Formula	Symmetry	Theory	Result
AcMnAsO6	P312	r²SCAN+U	distance to the next valence band of its spin 0.08 eV
K2Co3O6	C2	r²SCAN+U	distance to the next valence band of its spin 0.04 eV
Ca2BiHfO6	R3	r2SCAN meta-GGA	distance to the next valence band of its spin 1.52 eV
calcium cobalt iron fluoride (CaCoFeF6)	P4_2nm	r²SCAN+U	distance to the next valence band of its spin 0.00 eV; distance to the valence top of the other spin 1.28 eV
KOsCl2F6	Pmmn	r²SCAN+rVV10	distance to the next valence band of its spin 0.00 eV
LiRaCuF6	P312	r2SCAN meta-GGA	distance to the next valence band of its spin 0.00 eV
indium aluminum vanadium oxide (In2AlVO6)	R3	r²SCAN+U	distance to the next valence band of its spin 0.06 eV
cesium calcium vanadium chloride (Cs2CaVCl6)	Fm-3m	r²SCAN+U+rVV10	distance to the next valence band of its spin 0.00 eV
magnesium iron vanadium oxide (Mg30FeVO32)	P4/mmm	r²SCAN+U	distance to the next valence band of its spin 0.01 eV; distance to the valence top of the other spin 1.06 eV
potassium silver cobalt chloride (K3AgCo2Cl8)	P-3m1	r²SCAN+U+rVV10	distance to the next valence band of its spin 0.16 eV
Mg3B7O13S	I-4c2	r2SCAN meta-GGA	distance to the next valence band of its spin 0.00 eV; distance to the valence top of the other spin 0.24 eV
rubidium manganese chromium selenide (RbMnCrSe3)	P2_1/m	r²SCAN+rVV10	distance to the next valence band of its spin 0.13 eV
CeAsO3	P21/m	r²SCAN+U	distance to the next valence band of its spin 0.00 eV; distance to the valence top of the other spin 1.15 eV
K2BaNp2S7	I4/mmm	r²SCAN+rVV10	distance to the next valence band of its spin 0.44 eV
ordered K0.5Li0.5FeCl4	C2/m	r²SCAN+U+rVV10	distance to the next valence band of its spin 0.02 eV
actinium aluminum chromium oxide (Ac3Al2CrO9)	P-3m1	r²SCAN+U	distance to the next valence band of its spin 0.02 eV
Na2ScNpTe4	P2/m	r²SCAN+rVV10	distance to the next valence band of its spin 0.00 eV
ytterbium bromide (YbBr3)	R-3	r²SCAN+rVV10	distance to the next valence band of its spin 0.00 eV
strontium copper hafnium oxide (SrCu3Hf4O12)	Im-3	r2SCAN meta-GGA	distance to the next valence band of its spin 0.00 eV
rubidium thallium neptunium selenide (Rb3TlNp2Se6)	C2/m	r²SCAN+rVV10	distance to the next valence band of its spin 0.36 eV
CsAgBiCl6	C2	r²SCAN+rVV10	distance to the next valence band of its spin 0.18 eV
sodium magnesium iridium oxide (NaMgIrO4)	Imma	r2SCAN meta-GGA	distance to the next valence band of its spin 0.00 eV
bismuth nickel palladium oxide (Bi2NiPdO6)	P2_1/c	r²SCAN+U	distance to the next valence band of its spin 0.00 eV
rubidium gold plutonium oxide (Rb2AuPuO6)	I4/mmm	r2SCAN meta-GGA	distance to the next valence band of its spin 0.09 eV